Formula, Symmetry, System, Method, Result
Ge₃S₃SeTe₂, "P31m, no. 157", same cell size and shape as Hf₃S₃SeTe₂, vdW-DF3-opt1, density of states within about 0.2 eV of the Fermi energy 0.630 states/eV per atom
Mo₃Ta₂N₅, "P6̄m2, no. 187", -, DFT-HSE06, density of states within about 0.2 eV of the Fermi energy 0.360 states/eV per atom
Sr2Cu3Ge, R-3m, on the lattice of Sr2Pd3Ge, DFT-PBEsol, density of states within about 0.2 eV of the Fermi energy 0.416 states/eV per atom; orientationally averaged unscreened plasma frequency 4.834 eV; unscreened plasma energy in the basal plane 4.362 eV; c-axis Drude plasma frequency 5.662 eV; direction-averaged resistivity scaling figure of merit (ρ_0λ) 14.43 10⁻¹⁶ Ω m²; basal-plane ρλ 17.24 10⁻¹⁶ Ω m²
ordered Ga₀.₂₅In₀.₇₅As, "P2/m, no. 10", -, DFT-r2SCAN, density of states within about 0.2 eV of the Fermi energy 0.361 states/eV per atom
Al₂CuZnLi₄, "Cmmm, no. 65", -, DFT (LDA), density of states within about 0.2 eV of the Fermi energy 0.307 states/eV per atom
Sn₄Cr, "Im3̄m, no. 229", same cell size and shape as CrAl₄, PBEsol+SOC, density of states within about 0.2 eV of the Fermi energy 0.558 states/eV per atom; maximum site-projected spin moment 1.404 μ_B; max. abs. orbital moment on a single atom 0.008 μ_B
α-titanium, "P6₃/mmc, no. 194", -, DFT-HSE06, density of states within about 0.2 eV of the Fermi energy 0.550 states/eV per atom; average Fermi velocity 4.306 10⁵ m/s
H-phase AlTi₂C, -, -, OFR2, density of states within about 0.2 eV of the Fermi energy 0.343 states/eV per atom